Computed values

According to r2SCAN+rVV10 on r2SCAN geometries, the recoil ejection of OSiF2(OH) from the surface of α-cristobalite SiO2(101) with 4.9 F per nm², then modified (added HF: 3.7 per nm²) (kick along the outward normal to the group OSiF2(OH) as a whole, which has 1 O-Si bond to the surface and whose O lies 2.60 Å below the highest atom, 1.63 nm² cell at 0 K) (remark: not checked against measurements) has a rigid separation energy of neutral OSiF2(OH) from the surface (no atoms relaxed) of 7.21 eV.

At the r2SCAN+rVV10 level, H-terminated 4H-SiC(000-1) (one H per top C atom) after adsorption of 6.1 H per nm² (0.98 nm² supercell) (remark: a rebuilt layer, which a real surface needn't reach; on the hexagonally stacked one of this polytype's two terraces) shows an avg. Bader partial charge prior to modification, surface C binding 1 added H of -2.43 e, a mean net atomic charge (Bader) after modification, surface C with 1 added H neighbors of -1.70 e, a mean C–Si back-bond length before modification, for back bonds that stay intact, surface C bonded to 1 of the added H of 1.877 Å and a mean C–Si back-bond length after modification, intact back bonds of surface C bonded to 1 added H of 1.866 Å.

At the r2SCAN on HSE06 geometries level, the Al_Hf–Ta_Hf center in hafnia (Pca21) (charge -1, spin 1/2, about C1 symmetry, nucleus: O with 1 Ta at 2.11 Å and 3 Hf at 2.12 to 2.26 Å, 2.11 Å from the atom with the most spin) (remark: the electron may be partly the host's own; in a test radical the isotropic part was over 25% off the all-electron value) shows an isotropic ¹⁷O hyperfine constant A_iso of -2.80 MHz and an anisotropic ¹⁷O hyperfine coupling constant b (A∥ = a + 2b) of -3.45 MHz.

According to DFT-HSE06, V_O defect in the interface region of a-La2O3 on a-SiO2 (0.3 Å deep in the a-SiO2 layer measured from interface 1, bonded to 2 La and 1 Si) (remark: one site in one model; a metastable level; this method missed its lab check) has a thermodynamic transition level ε(+1/0) relative to the valence band maximum of amorphous La2O3 of 2.17 eV, an E_C − E_t (+1/0, a-La2O3) of 2.55 eV, a thermodynamic transition level ε(+1/0) relative to the valence band maximum of amorphous SiO2 of 4.22 eV and an E_C − E_t (+1/0, a-SiO2) of 3.25 eV.

According to r2SCAN+rVV10, the band of the wag of CH2 bonded to two C (mixed with the bend of CH bonded to two C and Ru; C-C stretch of CH bonded to two C and Ru; one mode per cell) at the reacting site after the step N-H* + Ru(EtCp)(dmpd) → N-Ru(EtCp)* + Hdmpd (dmpd = 2,4-dimethylpentadienyl) on β-Si3N4(0001) surface terminated with 6.0 NH2 and 6.0 NH per nm² (1.5 nm² surface cell) (remark: not checked against measurements; the product may have lower forms) has an IR intensity per cell from the dynamic dipole normal to the surface of 4.9 km/mol.

According to LAK on r2SCAN geometries, a hydroxyl's O at interstitial H (charge -1; with two electrons trapped on metals) in amorphous In-Ga-Zn oxide (In:Ga:Zn = 4:1:1) (remark: such values missed their lab check; a learned potential made the glass; some sites may ionize in a larger cell; some sites aren't minima in HSE06; most sites include a lasting rearrangement of the glass; most sites are probably less stable than at charge +1) has a 30-site mean of the magnitude of C_Q = eQV_zz/h for O-17 of 5.73 MHz, a min abs(C_Q) of ¹⁷O over 30 sites of 3.08 MHz, a ¹⁷O NMR quadrupolar coupling magnitude abs(C_Q), highest of 30 sites of 7.46 MHz, a ¹⁷O C_Q magnitude std. dev. (1σ, 30 sites) of 1.21 MHz, a size of the quadrupole coupling C_Q of ¹⁷O, mean over the 7 sites where it's bonded to 2 In of 5.29 MHz and a mean absolute nuclear quadrupole coupling constant C_Q of oxygen-17 across the 7 sites bonded to 2 indium and 1 zinc neighbours of 5.47 MHz.

At the LC-ωPBE-D3(BJ)/SMD//B3LYP-D4 with no outer waters and a literature proton hydration energy level, [Fe(C2HO4)(H2O)4]⁺(aq) = [Fe(C2O4)(H2O)4](aq) + H⁺(aq) (ligand, in any protonation state: oxalate) (remark: the same calculation in ωB97M-V/SMD missed its lab check; the method's mean absolute error on like measurements is 4.1 log units) shows a dissociation constant (pKa, 25 °C) of 1.6.

At the ωB97M-V//r2SCAN+rVV10 level, the ligand transfer O* + SiF4 → O-SiF3* + F*, which hands F to a top Zr atom (originally bonded to 6 O) on clean (-111)-oriented slab of monoclinic ZrO2 (1.33 nm² supercell) (remark: not checked against measurements; a higher saddle may lie on the way; the saddle covers only a later part of the step) shows a reaction barrier with respect to the adsorbed reactant of 0.12 eV and a TS energy relative to separated reactants of -1.96 eV.